Task: estimate the SevenNet-l3i5 (machine-learned potential) result for InGa3O6 (R32, rhombohedral).
Answer: formation energy -1.71 eV/atom